* SrMgO4 (C2): HSE06 strong-absorption edge at α = 10 × 10⁴ cm⁻¹ 5.661 eV, 589 nm reflectivity 6.634 %, real refractive index (589 nm) 1.694, optical extinction coefficient at a wavelength of 589 nm 0.000, real refractive index (193 nm) 1.930, optical extinction coefficient at a wavelength of 193 nm 0.203
* Na6Si2O7 (P2/c), +2% biaxial strain in the (001) plane, other dimensions held: r2SCAN effective mass of electrons 0.49 m₀
* SnSb<sub>2</sub>Te<sub>4</sub> (R-3m, #166), at 1.5 GPa: HSE06 computed smallest direct gap 0.318 eV
* MgIrNiGa (F-43m): r2SCAN elastic stiffness coefficient c<sub>44</sub> 99.92 GPa, Poisson's ratio from the Hill-averaged bulk and shear moduli 0.366
* EuOBr (P4/nmm), +2.4% uniaxial strain along [001], other dimensions held: HSE06+D3(BJ) (remark: doubtful) computed electronic band gap 2.20 eV
* Ge<sub>3</sub>C<sub>4</sub> (C2/m, #12): TPSS (remark: doubtful: it includes the strain energy of another functional's geometry) formation energy 0.52 eV/atom
* ZrTiSe<sub>3</sub>Te (Cm, #8), -3% biaxial strain in the (100) plane: r²SCAN+rVV10 longest Se bond length in the first coordination shell 2.659 angstrom, out-of-plane strain ε<sub>⊥</sub> for the (100) orientation 1.856 %
* MgCdSeTe (R3m, #160), +2% biaxial strain in the (10-10) plane: r2SCAN strain energy 4.783 meV per atom, mean in-plane stress σ<sub>∥</sub> (positive = tensile) 1.304 GPa
* C<sub>6</sub>H<sub>6</sub>IN (P2<sub>1</sub>/m, #11): r²SCAN+D3(BJ) (remark: doubtful) effective mass of electrons 4.81 m₀
* TaNiSi (Pnma, #62): PET-OMat-S (machine-learned potential) volume per atom 13.5 Å³ per atom
* alpha-plumbous oxide, +1% uniaxial strain along [100]: HSE06 (remark: doubtful) hole eff. mass (directional harmonic avg.) 1.944 m₀
* Li<sub>2</sub>InNiF<sub>8</sub> (Cmmm, #65), at 9 GPa: r2SCAN net spin moment 0.08 μB/atom